Within DFT (PBE), Hf3Zr3CN5 (space group Cm) (+1% uniaxial strain along [100]) is found to have a longest N bond length in the first coordination shell of 2.362 Å and a mean strain normal to the load axis of -0.244 %.

AlGa<sub>3</sub>N<sub>2</sub>P<sub>2</sub> (space group Cmm2, no. 35) was studied in DFT (PBEsol), where its longest N bond length in the first coordination shell equals 2.050 Å.